Calculated properties

FePt in Pm3̄m
functional: AM05
remark: not the ground state
density of states within about 0.2 eV of the Fermi level: 1.513 states/eV per atom
mean Fermi velocity: 2.859 10⁵ m/s
spin polarisation near the Fermi level: -82.53 %
largest spin moment on one atom: 3.024 μB
observed: FePt (CuAuI type, P4/mmm): ordered moment 2.8 μB (for Fe, 300 K, ordered, moment parallel to c, neutron diffraction)

CoZn in P-6m2, +2.25% biaxial strain in the (0001) plane, other dimensions held
functional: GGA-PBE
density of states within about 0.2 eV of the Fermi level: 1.157 states/eV per atom
mean Fermi velocity: 2.546 10⁵ m/s
spin polarisation near the Fermi level: -69.70 %
largest spin moment on one atom: 1.484 μB
energy relative to the unstrained cell: 12.65 meV/atom
mean in-plane stress, positive in tension: 6.841 GPa

Pb₂ZrRuO₆ in Fm3̄m, in the Ba₂ZrRuO₆ lattice
functional: GGA-PBEsol
density of states within about 0.2 eV of the Fermi level: 0.298 states/eV per atom
spin polarisation near the Fermi level: -81.72 %
largest spin moment on one atom: 1.372 μB

ZrS in P4/nmm
functional: WC
density of states within about 0.2 eV of the Fermi level: 0.638 states/eV per atom
mean Fermi velocity: 5.121 10⁵ m/s

TaSbSe5 in I4mm
functional: GGA-PBEsol
density of states within about 0.2 eV of the Fermi level: 0.435 states/eV per atom

ordered PtGe₀.₅Si₀.₅ in Pmn2₁, pressurized to 5 GPa
functional: GGA-PBE
density of states within about 0.2 eV of the Fermi level: 0.240 states/eV per atom

HfCo2Si in P4/mmm, -0.5% uniaxial strain along [110]
functional: rev-vdW-DF2
density of states within about 0.2 eV of the Fermi level: 0.668 states/eV per atom

Sb₂B₃N₅ in R3m, under uniaxial strain of -1% in the [0001] direction
functional: LAK
density of states within about 0.2 eV of the Fermi level: 0.247 states/eV per atom

IrPtSi₂ in Pmm2
functional: r²SCAN
density of states within about 0.2 eV of the Fermi level: 0.332 states/eV per atom
mean Fermi velocity: 5.626 10⁵ m/s

Ta₄CN₃ in Cmmm
functional: DFT-LDA
density of states within about 0.2 eV of the Fermi level: 0.334 states/eV per atom

Ag₆InBi in Pmm2
functional: PBE+D3
density of states within about 0.2 eV of the Fermi level: 0.314 states/eV per atom

Ge2Si3C3Sn2 in R3m
functional: GGA-PBE
density of states within about 0.2 eV of the Fermi level: 0.172 states/eV per atom

Cu₂AuIn in F4̄3m
functional: r2SCAN+D3(BJ)
density of states within about 0.2 eV of the Fermi level: 0.250 states/eV per atom
mean Fermi velocity: 13.51 10⁵ m/s

SbVP₂I₂ in P6̄m2
functional: revPBE
density of states within about 0.2 eV of the Fermi level: 0.569 states/eV per atom

FeNiCdPb in P4mm
functional: WC
density of states within about 0.2 eV of the Fermi level: 0.854 states/eV per atom
mean Fermi velocity: 2.820 10⁵ m/s
spin polarisation near the Fermi level: -57.73 %
largest spin moment on one atom: 2.600 μB

TaCrMoC₃ in P3m1
functional: GGA-PBEsol
density of states within about 0.2 eV of the Fermi level: 0.467 states/eV per atom
spin polarisation near the Fermi level: 0.06 %
largest spin moment on one atom: 1.717 μB

CoNi₃B₂ in Fmm2, under uniaxial strain of +2% in the [001] direction
functional: WC
density of states within about 0.2 eV of the Fermi level: 0.755 states/eV per atom
spin polarisation near the Fermi level: -15.19 %
largest spin moment on one atom: 0.512 μB

AgInAu₂Sn in P3m1, pressurized to 6 GPa
functional: GGA-PBE
density of states within about 0.2 eV of the Fermi level: 0.307 states/eV per atom

PrBi₂O₄I in P4/mmm, under uniaxial strain of -1% in the [100] direction
functional: GGA-PBEsol
density of states within about 0.2 eV of the Fermi level: 1.046 states/eV per atom
spin polarisation near the Fermi level: 97.02 %
largest spin moment on one atom: 1.795 μB
energy relative to the unstrained cell: 0.626 meV/atom
uniaxial stress, positive in tension: -1.117 GPa

In₂TeP in Imma, pressurized to 4 GPa
functional: DFT-LDA
density of states within about 0.2 eV of the Fermi level: 0.185 states/eV per atom

TiNbN₂ in I4₁/amd
functional: WC
density of states within about 0.2 eV of the Fermi level: 0.471 states/eV per atom

Al₄NPSb₂ in R3m, in the Ga₄NPSb₂ lattice
functional: GGA-PBE
density of states within about 0.2 eV of the Fermi level: 0.157 states/eV per atom

Ag4CuNiSn2 in Pm, -1.2% biaxial strain in the (001) plane
functional: GGA-PBEsol
density of states within about 0.2 eV of the Fermi level: 0.397 states/eV per atom

AlB2-type HfB2 in P6/mmm, +1.5% uniaxial strain along [0001]
functional: r²SCAN
density of states within about 0.2 eV of the Fermi level: 0.090 states/eV per atom
energy relative to the unstrained cell: 2.489 meV/atom
uniaxial stress, positive in tension: 6.109 GPa

TiTaCoAl in Pmmm, sheared by +3.38% between the [001] and [100] axes
functional: PW91
density of states within about 0.2 eV of the Fermi level: 1.038 states/eV per atom
mean Fermi velocity: 3.377 10⁵ m/s
energy relative to the unstrained cell: 2.956 meV/atom
shear stress: 1.841 GPa

ZrPtSe₄ in P3̄m1, under biaxial strain of +1.6% in the (0001) plane
functional: vdW-DF-cx
density of states within about 0.2 eV of the Fermi level: 0.148 states/eV per atom

MgSiPAs in R3m, under biaxial strain of -3% in the (0001) plane
functional: GGA-PBEsol
density of states within about 0.2 eV of the Fermi level: 0.403 states/eV per atom
mean Fermi velocity: 4.101 10⁵ m/s
energy relative to the unstrained cell: 13.34 meV/atom
mean in-plane stress, positive in tension: -3.234 GPa

NiMn in R-3m
functional: GGA-PBE
density of states within about 0.2 eV of the Fermi level: 1.710 states/eV per atom
mean Fermi velocity: 2.755 10⁵ m/s
largest spin moment on one atom: 0.535 μB

Pd₂Pt₃ in I4/mmm, in the Pd₂Ni₃ lattice
functional: r²SCAN
density of states within about 0.2 eV of the Fermi level: 1.310 states/eV per atom

O3-NaVS₂ in R3̄m
functional: GGA-PBE
remark: not the ground state
density of states within about 0.2 eV of the Fermi level: 1.038 states/eV per atom
mean Fermi velocity: 0.813 10⁵ m/s
spin polarisation near the Fermi level: 99.92 %
largest spin moment on one atom: 1.771 μB

CuGaBTe₄ in I4̄
functional: r2SCAN+D3(BJ)
density of states within about 0.2 eV of the Fermi level: 0.382 states/eV per atom

B1 ScN, +4.5% biaxial strain in (001), no Poisson relaxation
functional: GGA-PBEsol
density of states within about 0.2 eV of the Fermi level: 0.023 states/eV per atom
energy relative to the unstrained cell: 63.02 meV/atom
mean in-plane stress, positive in tension: 17.97 GPa